Simulation summary

| Compound | Symmetry | Case | Theory | Remark | Result |
|---|---|---|---|---|---|
| Ca2PdAu | P21/m, No. 11 | (010) surface plane, 6.7 Å film | MS0 | - | work function Φ 3.17 eV |
| TiTa | P4/nmm, No. 129 | (100) surface plane, 14.7 Å film | DFT-LDA | doubtful: it includes the strain energy of another functional's geometry | surface energy γ 2.27 J/m2 |
| Ta2W | P-3m1, No. 164 | (10-11) surface plane, 9.2 Å film | EAM (force field) | - | surface energy γ 2.65 J/m2 |
| Mg2Cd3S5 | R3m | Cu substituting for Mg (site 1 of 2), 1 in 8 | DFT (r2SCAN) | - | substitution energy E_sub 3.57 eV |